{"formula": "amorphous InGaZnO4 of low density (5.24 g/cm³)", "case": "In atom (bonded to 5 O; 3.39 Å from the defect) at an O vacancy holding two H (charge 0; as two H on metals; the missing O was bonded to 2 Ga and 1 Zn; nearest metals Ga at 1.9 Å, Zn at 2.1 Å, Ga at 2.2 Å, In at 3.4 Å and Ga at 3.7 Å)", "xc": "r2SCAN meta-GGA", "remark": "such values missed their lab check, which had only other elements; a learned potential made the glass", "¹¹⁵In quadrupolar coupling constant C_Q [MHz]": -269, "η (EFG)": 0.71}